Computed values

| crystal | symmetry | system | theory | remark | result | experiment |
|---|---|---|---|---|---|---|
| CGe2O2 | I-4m2 | - | PBE+D3(BJ) | - | unit-cell edge length a 3.131 Å; c-axis length 12.41 Å; density 5.168 g/cm^3; average nearest-neighbor distance 1.846 Å; shortest center-to-vertex distance in the O coordination polyhedron 1.823 Å; longest O bond length in the first coordination shell 1.823 Å | - |
| Cr2O10SbSr5 | I4/mmm | - | PBE+U | - | unit-cell edge length a 5.406 Å; c-axis length 17.78 Å | - |
| PdPt3 | Cmmm | - | DFT (PBEsol) | - | unit-cell edge length a 5.538 Å; b lattice parameter 7.810 Å; c-axis length 2.755 Å; density 19.28 g/cm^3; average nearest-neighbor distance 2.755 Å; shortest center-to-vertex distance in the Pd coordination polyhedron 2.755 Å | - |
| PbFeNb2O7 | Cmc21 | - | PBE+U | - | unit-cell edge length a 3.976 Å; b lattice parameter 27.57 Å; c-axis length 6.032 Å | - |
| Fe6In13Pd7 | R-3 | - | DFT (PBE) | - | unit-cell edge length a 16.85 Å; c-axis length 5.674 Å | - |
| O9Pb3Ti2Zr | P4mm | +0.75% biaxial strain in the (001) plane | DFT (PBE) | - | unit-cell edge length a 3.951 Å; c-axis length 13.69 Å; density 7.400 g/cm^3; average nearest-neighbor distance 2.042 Å; shortest center-to-vertex distance in the Zr coordination polyhedron 1.937 Å; longest Zr bond length in the first coordination shell 2.075 Å | - |
| Al2BaO6Zr | P21/m | at 3 GPa | DFT (PBEsol) | - | unit-cell edge length a 5.284 Å; b lattice parameter 9.480 Å; c-axis length 5.329 Å; density 4.709 g/cm^3; average nearest-neighbor distance 1.862 Å; shortest center-to-vertex distance in the O coordination polyhedron 1.732 Å | - |
| CuGaO2 (copper(I) gallium oxide) | R3m | - | DFT-LDA | - | unit-cell edge length a 3.215 Å; c-axis length 15.34 Å; density 5.998 g/cm^3; average nearest-neighbor distance 1.882 Å; shortest center-to-vertex distance in the Ga coordination polyhedron 1.830 Å; longest Ga bond length in the first coordination shell 1.938 Å | CuGaO2 (R-3m): density 6.034 g/cm³ (X-ray) |
| Ir3O8W | R-3 | +1.2% biaxial strain in the (0001) plane | DFT (PBEsol) | - | unit-cell edge length a 7.017 Å; c-axis length 8.374 Å; density 12.40 g/cm^3; average nearest-neighbor distance 1.997 Å; shortest center-to-vertex distance in the W coordination polyhedron 1.983 Å; longest W bond length in the first coordination shell 1.983 Å | - |
| LaO12Pb3Ta3 | R3m | - | DFT (PBEsol) | - | unit-cell edge length a 5.658 Å; c-axis length 27.02 Å; density 9.943 g/cm^3; average nearest-neighbor distance 2.062 Å; shortest center-to-vertex distance in the Pb coordination polyhedron 2.419 Å; longest Pb bond length in the first coordination shell 3.002 Å | - |
| CaGa2 | P6/mmm | - | DFT (PBEsol) | doubtful | unit-cell edge length a 4.330 Å; c-axis length 3.944 Å | a = 4.323, c = 4.323 Å (AlB2 type) |
| AlAsGaSb | P3m1 | +1.6% biaxial strain in the (0001) plane | DFT (PBE) | - | unit-cell edge length a 4.278 Å; c-axis length 6.908 Å; density 4.450 g/cm^3; average nearest-neighbor distance 2.562 Å; shortest center-to-vertex distance in the Al coordination polyhedron 2.574 Å; longest Al bond length in the first coordination shell 2.706 Å | - |
| FeNdNi4 | P-6m2 | - | DFT (PBEsol) | - | unit-cell edge length a 4.886 Å; c-axis length 3.896 Å; density 8.966 g/cm^3; average nearest-neighbor distance 2.474 Å; shortest center-to-vertex distance in the Ni coordination polyhedron 2.404 Å; longest Ni bond length in the first coordination shell 2.445 Å | - |
| AlGaGe2Mn2 | P4mm | -2.4% biaxial strain in the (110) plane | DFT (PBEsol) | - | unit-cell edge length a 3.873 Å; c-axis length 5.653 Å; density 6.897 g/cm^3; average nearest-neighbor distance 2.468 Å; shortest center-to-vertex distance in the Ge coordination polyhedron 2.457 Å; longest Ge bond length in the first coordination shell 2.802 Å | - |
| CoNi3GeSi3 | Pm | - | DFT (PBEsol) | - | unit-cell edge length a 5.202 Å; b lattice parameter 3.256 Å; c-axis length 5.687 Å; density 6.755 g/cm^3; average nearest-neighbor distance 2.269 Å; conventional unit-cell parameter β 90.05 degrees | - |
| Al8Cr4Tm | I4/mmm | - | DFT (PBE) | - | unit-cell edge length a 8.900 Å; c-axis length 5.049 Å | - |